| crystal | case | theory | remark | ionization energy of occupied level 17, counted from the highest, degenerate levels grouped [eV] | ionization energy of occupied level 18, counted from the highest, degenerate levels grouped [eV] | ionization energy of occupied level 19, counted from the highest, degenerate levels grouped [eV] | ionization energy of occupied level 20, counted from the highest, degenerate levels grouped [eV] | ionization energy of occupied level 21, counted from the highest, degenerate levels grouped [eV] | ionization energy of occupied level 22, counted from the highest, degenerate levels grouped [eV] |
|---|---|---|---|---|---|---|---|---|---|
| gaseous SiCl2(thf) | name: dichloro(tetrahydrofuran)silicon | G0W0@ωB97X-D3(BJ)//ωB97X-D3(BJ) | not checked against measurements | 20.9 | 21.0 | 24.2 | 24.6 | 24.6 | 26.2 |